Simulation summary

When U2HgO7 [R3m, no. 160] is calculated with r2SCAN+D4, the net magnetic moment μ is 0.00 μ_B/atom. When SnLaNaSe4 [P21, no. 4] is calculated with r2SCAN, the net magnetic moment μ is 0.00 μ_B/atom.